Computed values

formula	symmetry	case	method	specific surface energy [J/m2]
Nb$_{4}$Mn$_{8}$Sn$_{3}$Ge	Pm$\bar{3}$m	(310) surface	r²SCAN	1.54
CsPt2In	C2/c	(100) surface	r²SCAN	0.10